{"compound": "Mg2SnSiN4", "space_group": "Pm", "method": "HSE06+D3(BJ)-ATM", "remark": "doubtful: it includes the strain energy of another functional's geometry", "mixing enthalpy with respect to P3m1 MgSiN2 and P3m1 MgSnN2 [meV per atom]": -7.925}
{"compound": "ordered MgSn0.75Si0.25N2", "space_group": "P3m1", "method": "PBEsol", "remark": "doubtful: it includes the strain energy of another functional's geometry", "mixing enthalpy with respect to P3m1 MgSiN2 and P3m1 MgSnN2 [meV per atom]": -6.059}